Calculated properties

According to MACE-MPA-0 (machine-learned potential), Ag3Co2Ir3 (space group Amm2, orthorhombic) has a shear modulus (Hill average) of 53.01 GPa, a Young's modulus (Hill average) of 143.5 GPa, a Poisson's ratio (Hill average) of 0.354, a longitudinal speed of sound in a polycrystal of 4.059 km/s, a transverse speed of sound in a polycrystal of 1.931 km/s and an elastic Debye temperature of 263.0 K.